Computed values

Q: What does RPA@r2SCAN give for Au2B (P63/mmc) (remark: doubtful: it includes the strain energy of another functional's geometry)?
A: The formation energy is 0.6 eV/atom.

Q: What does PBEsol give for tetragonal TiSnTe (No. 129)?
A: The formation energy is -0.5 eV/atom.